First-principles data

crystal  symmetry  case  theory  Seebeck coefficient at 900 K (doping 1e+18 per cm³) [μV/K]  Seebeck coefficient at 900 K (doping 1e+19 per cm³) [μV/K]  Seebeck coefficient at 900 K (doping 1e+20 per cm³) [μV/K]  Seebeck coefficient at 900 K (doping 1e+21 per cm³) [μV/K]
HgGa4As4S  R3m  holes  HSE06 + SOC  580  389  216  101